DFT results

* AlGa2InO6 (R3), -1.5% biaxial strain in the (0001) plane: DFT-PBEsol lattice constant a 5.003 Å, lattice constant c 13.80 Å, density 6.284 g/cm³, mean distance to the nearest neighbour 1.921 Å, shortest distance from O to its first shell of neighbours 1.898 Å, longest distance from O to its first shell of neighbours 2.252 Å
* wurtzite AlSb: HSE06@PBE theoretical smallest direct gap 1.588 eV [measured: AlSb (F-43m): smallest direct gap 2.15 eV]
* LiCsSO (P3m1): SevenNet-0 (machine-learned potential) (remark: without LO-TO splitting) top optical phonon 834 cm⁻¹
* NbTa2N3 (Cm), -2% biaxial strain in the (001) plane: DFT-PBEsol density of states within about 0.2 eV of the Fermi level 0.059 states/eV per atom, energy relative to the unstrained cell 21.45 meV/atom, mean in-plane stress, positive in tension -16.50 GPa